Formula & Symmetry & Case & Method & Remark & Result \\
\hline
TaBi$_{2}$SbO$_{8}$ & No. 8 & +0.75% (010) biaxial strain & PBEsol & - & lattice constant a 15.08 Å; lattice constant b 3.927 Å; lattice constant c 5.578 Å; density 8.531 g/cm³; mean distance to the nearest neighbour 2.021 Å; shortest distance from O to its first shell of neighbours 1.887 Å \\
Bi$_{4}$SrBaO$_{12}$ & No. 10 & - & MACE-MPA-0 (machine-learned potential) & - & formation energy -1.53 eV per atom \\
Bi$_{3}$Pt$_{2}$ & No. 194 & - & PET-OMat-S (machine-learned potential) & - & shear modulus (Hill average) 19.91 GPa; Young's modulus (Hill average) 55.60 GPa; elastic constant C11 113.6 GPa; elastic constant C12 78.55 GPa; elastic constant C13 76.45 GPa; elastic constant C33 112.7 GPa \\
NbTaK$_{2}$S$_{6}$ & No. 83 & at 6 GPa & AM05 & - & density of states within about 0.2 eV of the Fermi level 0.253 states/eV per atom \\
TiHfPb$_{2}$O$_{6}$ & No. 107 & - & PBEsol & - & formation energy -2.45 eV per atom \\
CdZnSnGeO6 & R3 & - & PBE & - & mean electron effective mass 0.18 electron masses \\
Al$_{3}$PAs$_{2}$ & No. 119 & - & GW (G0W0@PBE) & - & theoretical band gap 2.07 eV \\
gamma-titanium aluminide & No. 123 & - & vdW-DF-cx & - & volume 15.8 Å³ per atom \\
B$_{2}$AlSb$_{3}$ & No. 44 & - & PBEsol & - & volume 21.3 Å³ per atom \\
ZrTi7N8 & C2/m & +1% biaxial strain in the (001) plane, other dimensions held & PET-OMat-S (machine-learned potential) & - & energy relative to the unstrained cell 3.633 meV/atom; mean in-plane stress, positive in tension 5.741 GPa \\
ZnPbSe$_{2}$ & No. 156 & at 2 GPa & PBE & - & mean electron effective mass 0.35 electron masses \\
ordered W$_{0.5}$Mo$_{0.5}$O$_{3}$ & - & 2D sheet, in-plane ε$_{xx}$ = ε$_{yy}$ = +1.6% & PBEsol & doubtful & work function 8.71 eV \\